First-principles data

* diffusion of the pair of substitutional As and a vacancy on Si sites along the (101) twin boundary in MnP-type NiSi: RPBE (remark: not checked against measurements) segregation energy from the same defect in bulk NiSi (negative if bound) -0.02 eV